First-principles data

r2SCAN gives Ta replacing Zr (Ta_Zr) (next to 4 Mo and 9 Zr) in Zr₅Mo (#123) (1 in every 20 substituted) a substitution energy E_sub of -0.11 eV. HSE06 predicts that a (1 0 0)-oriented surface of SrLaNiO₄ (#107) (slab thickness = 5.7 Å) has an electronic DOS in a window of about ±0.2 eV centered on the Fermi energy of 0.034 states/eV per atom, a spin polarisation in the vicinity of the Fermi level of 99.99 % and a largest single-site spin moment (m_max) of 1.478 Bohr magnetons. r2SCAN gives the (100) surface of Hf2Te (C2/m) (22.6 Å film) a calculated band-gap energy of 0.00 eV. LAK gives vanadium replacing Mg in chalcopyrite magnesium silicon arsenide (#122) (1 in every 10 substituted) a total spin magnetic moment of the cell of 3 Bohr magnetons and a largest single-site spin moment (m_max) of 2.498 Bohr magnetons. PET-OMat-S (machine-learned potential) predicts that CaMgNi₂In₄ (#38) (remark: without LO-TO splitting) has a top zone-centre optical mode of 199 1/cm. r2SCAN gives MoFe₂Pt₃ (#123) an electronic DOS in a window of about ±0.2 eV centered on the Fermi energy of 0.543 states/eV per atom, a spin polarisation in the vicinity of the Fermi level of -28.58 %, an isotropic shear modulus μ (Hill approximation) of 117.4 GPa, a Hill-averaged Young's modulus of 302.7 GPa, an elastic modulus C11 of 482.8 GPa and an elastic modulus C12 of 77.60 GPa. AM05 gives Sr replacing Ca (Sr_Ca) in CaMgLa₂ (#123) (1 in every 8 substituted) an electronic DOS in a window of about ±0.4 eV centered on the Fermi energy of 1.297 states/eV per atom. PBEsol gives Si replacing Al (Si_Al) (site 2 of 3) in In₄Al₃P₃As₄ (#8) (1 in every 9 substituted) (remark: doubtful) a substitution energy E_sub of 1.60 eV. PBEsol predicts that a (1 0 0)-oriented surface of In₂AsSb (#129) (slab thickness = 11.3 Å) has a surface energy σ of 0.40 J/m^2. PET-OMat-S (machine-learned potential) gives SrMgAu₂Ga₂ (#164) an isotropic shear modulus μ (Hill approximation) of 26.02 GPa, a Hill-averaged Young's modulus of 67.67 GPa, an elastic modulus C11 of 121.8 GPa, an elastic modulus C12 of 63.37 GPa, an elastic modulus C13 of 28.19 GPa and an elastic modulus C33 of 65.73 GPa. rev-vdW-DF2 predicts that In₃GaTe₂S₂ (#6) has a K_0 of 25 GPa. HISS gives Ti₂V₁₃W₁₂ (#8) (distant dopant pair) (remark: doubtful: it includes the strain energy of another functional's geometry) a defect–defect interaction energy (negative if attractive) of -0.358 eV. PET-MAD-S 1.6 (machine-learned potential) gives Hf₃Ti₄C₇ (#166) a K_0 of 227 GPa. HSE12 gives a (10-10) film of Mg3Y2Au4 (about 8 Å thick (on the ordered crystal's own axes), with Cu for the outermost Au) an E_vac − E_F of 3.31 eV. HSE03+SOC gives MgZr6N (P-1) an electronic DOS in a window of about ±0.4 eV centered on the Fermi energy of 0.745 states/eV per atom. HSE06 gives a neutral vacant Si site (Va_Si) (site 1 of 5) in SiGe (#25) (Ge-rich case, periodic cell with 64 atoms) (remark: doubtful: it includes the strain energy of another functional's geometry) an E_form of 3.67 eV. HISS+SOC predicts that a (0 1 0)-oriented surface of Zr₂PtGe (#11) (slab thickness = 5.9 Å) has an electronic DOS in a window of about ±0.2 eV centered on the Fermi energy of 0.542 states/eV per atom. r2SCAN predicts that Li replacing Mg (Li_Mg) (site 1 of 2) in Mg₂CoWO₆ (#146) (1 in every 8 substituted) has a total spin magnetic moment of the cell of 13 Bohr magnetons. r2SCAN+D3(BJ)-ATM predicts that Sc12Te11BrS12 (Imm2) has an electronic DOS in a window of about ±0.4 eV centered on the Fermi energy of 0.290 states/eV per atom. HSE06 predicts that a (1 1 0)-oriented surface of Ir₄CoAl₅ (#123) (slab thickness = 8.4 Å) has a net magnetization of 0.06 μ_B/atom. PBEsol+D3 gives the (100) surface of SnTe3 (P4/nmm) (8.8 Å film) (remark: doubtful) an electronic DOS in a window of about ±0.2 eV centered on the Fermi energy of 0.466 states/eV per atom. r2SCAN+SOC predicts that a neutral vacant Rh site (Va_Rh) in Mg₂RhAu (#123) (pure-element reservoirs, 32-atom supercell) (remark: doubtful: it includes the strain energy of another functional's geometry) has an E_form of 1.49 eV. revTPSS predicts that SrSn2Te3 (P-3m1) has a hole eff. mass (directional harmonic avg.) of 0.202 m₀. PBEsol predicts that Zr6GeSb2 (P-62m) has an E_form of -0.77 eV/atom. PBEsol+DMFT gives Cs₂VF₆ (#225) a largest screened d-shell local moment in the paramagnetic phase of 0.975 Bohr magnetons and an instantaneous d-shell moment (maximum over sites) of 1.388 Bohr magnetons. r2SCAN predicts that the (10-10) surface of HfCrP (P-62m) (5.7 Å film) (remark: doubtful: it includes the strain energy of another functional's geometry) has a surface energy σ of 2.14 J/m^2. TM gives VCr₂Mn₃ (#123) (remark: doubtful: it includes the strain energy of another functional's geometry) an E_form of -0.05 eV/atom. PBEsol gives a (1 0 0)-oriented surface of Pt₄In (#87) (slab thickness = 12.5 Å) an E_vac − E_F of 5.12 eV. HSE06 predicts that a neutral Zn interstitial in CdZn5SSe5 (Cm) (36-atom cell) has a calculated largest E_g near the Fermi energy of 0.788 eV and a calculated HOMO-LUMO gap of 0.435 eV. PBEsol gives a neutral Si vacancy (next to 8 Mo, 1 Ta and 1 V) in TaVMo8Si6 (C2) (32-atom cell, from the pure elements) an E_form of 3.50 eV. OFR2 gives a neutral P-on-B antisite (P_B) in InBPAs (#25) (supercell size: 32 atoms) an electronic DOS in a window of about ±0.4 eV centered on the Fermi energy of 0.142 states/eV per atom. LDA predicts that Co replacing Al (Co_Al) (site 3 of 3) in FeAl₆ (#63) (1 in every 24 substituted) (remark: doubtful: it includes the strain energy of another functional's geometry) has a substitution energy E_sub of 0.10 eV.